Simulation summary

- amorphous In-Ga-Zn-O (In:Ga:Zn = 1:4:1), In atom (with a share of the trapped electrons; neighbours O at 2.10, 2.14, 2.25, 2.34 and 2.59 Å; nearest metal Ga at 2.91 Å; 1.86 Å from the defect) at an O vacancy with one H 2.6 Å away (charge -1; as H on metal; the missing O was bonded to 1 In and 2 Ga; the metals nearest to the vacant site are Ga at 1.4 Å, In at 1.9 Å, Ga at 2.1 Å, Zn at 3.1 Å and Ga at 3.4 Å): HSE06 ΔSCF on r2SCAN geometries (remark: not checked against measurements; a learned potential made the glass; metals trap two of the electrons, and in HSE06 such forms are almost never as stable as charge +1; without the cell's charged background, about 0.2 eV higher per unit of positive charge) E_B(In 3d) − ⟨E_B(In 3d, defect-free film)⟩ -0.50 eV
- amorphous In-Ga-Zn-O (In:Ga:Zn = 1:2:1), In atom (with a share of the trapped electrons; neighbours O at 2.14, 2.22, 2.27, 2.42 and 2.45 Å; nearest metal Zn at 3.02 Å; 3.4 Å from the defect) at an O vacancy holding one H (charge -1; as H on metal; the missing O was bonded to 2 In, 1 Ga and 1 Zn; nearest metals Zn at 1.9 Å, In at 2.3 Å, In at 2.3 Å, Ga at 2.5 Å and In at 3.4 Å): r2SCAN ΔSCF (remark: not checked against measurements; a learned potential made the glass; it may ionize in a larger cell; metals trap two of the electrons, and in HSE06 such forms are almost never as stable as charge +1; without the cell's charged background, about 0.2 eV higher per unit of positive charge) E_B(In 3d) − ⟨E_B(In 3d, defect-free film)⟩ -0.88 eV
- Al2O3 on cation-terminated In0.5Ga0.5As(001), In atom (bonded to 2 O at 2.15 to 2.21 Å and 2 As at 2.58 to 2.61 Å; 3.1 Å from the defect's centre; 0.6 Å into the In0.5Ga0.5As from the interface) at an O vacancy (charge +2; at the interface) in a stack: HSE06 ΔSCF (remark: atoms' shifts narrowly missed their lab check; one small model of the interface; the alloy is an ordered stand-in) In 3d XPS peak shift towards higher binding energy from the mean peak position inside defect-free In₀.₅Ga₀.₅As 1.05 eV
- amorphous In2O3, In atom (with a share of the trapped electrons; neighbours O at 2.15, 2.15, 2.18, 2.21 and 2.45 Å; nearest metal In at 2.86 Å; 2.67 Å from the defect) at interstitial H (charge -1; as a hydroxyl; nearest metals In at 2.4 Å, In at 2.5 Å, In at 2.7 Å, In at 2.9 Å and In at 2.9 Å): LAK ΔSCF on r2SCAN geometries (remark: not checked against measurements; a learned potential made the glass; it may ionize in a larger cell; metals trap two of the electrons, and in HSE06 such forms are almost never as stable as charge +1; includes a lasting rearrangement of the glass; without the cell's charged background, about 0.2 eV higher per unit of positive charge) E_B(In 3d) − ⟨E_B(In 3d, defect-free film)⟩ -0.81 eV
- monoclinic HfO2 (space group P21/c), In on Hf's site next to Mg on Hf's site, charge -1, atom: In with 6 O at 2.09 to 2.32 Å, part of the defect: HSE06 ΔSCF on r2SCAN geometries (remark: such values missed their lab check, which had only other elements) In 3d core-level binding energy shift relative to substitutional In on the Hf site in charge state -1 0.29 eV
- amorphous InGaZnO4 of low density (5.53 g/cm³), In atom (with a share of the trapped electrons; neighbours O at 2.17, 2.22 and 2.22 Å; nearest metal Zn at 3.07 Å; 1.48 Å from the defect) at an O vacancy with one H 2.6 Å away (charge -1; as H on metal; the missing O was bonded to 2 In and 1 Zn; the metals nearest to the vacant site are In at 1.5 Å, In at 1.9 Å, Zn at 3.3 Å, Zn at 3.4 Å and Zn at 3.5 Å): LAK ΔSCF on r2SCAN geometries (remark: not checked against measurements; a learned potential made the glass; the structure isn't a minimum in HSE06; metals trap two of the electrons, and in HSE06 such forms are almost never as stable as charge +1; without the cell's charged background, about 0.2 eV higher per unit of positive charge) E_B(In 3d) − ⟨E_B(In 3d, defect-free film)⟩ -0.01 eV
- amorphous ternary oxide containing indium and zinc in a mole ratio of 2 to 1, In atom (neighbours O at 2.06, 2.07, 2.18 and 2.23 Å; H at 1.83 Å; nearest metal Zn at 3.22 Å; 1.83 Å from the defect) at an O vacancy holding one H (charge -1; as H on metal; the missing O was bonded to 3 In; nearest metals In at 1.8 Å, In at 2.0 Å, In at 3.0 Å, In at 3.5 Å and Zn at 3.5 Å): r2SCAN ΔSCF (remark: not checked against measurements; a learned potential made the glass; it may ionize in a larger cell; metals trap two of the electrons, and in HSE06 such forms are almost never as stable as charge +1; includes a lasting rearrangement of the glass; without the cell's charged background, about 0.2 eV higher per unit of positive charge) E_B(In 3d) − ⟨E_B(In 3d, defect-free film)⟩ -0.11 eV
- amorphous ternary oxide containing indium and gallium in a mole ratio of 1 to 2, In atom (neighbours O at 2.07, 2.13, 2.13, 2.14 and 2.27 Å; nearest metal Ga at 3.04 Å), melt-quench model no. 7, without defects: HSE06 ΔSCF on r2SCAN geometries (remark: not checked against measurements; a learned potential made the glass) E_B(In 3d) − ⟨E_B(In 3d, defect-free film)⟩ -0.12 eV